According to hybrid DFT (HSE06), InBiTe<sub>2</sub> (R3m) has a calculated VBM–CBM gap of 0.52 eV.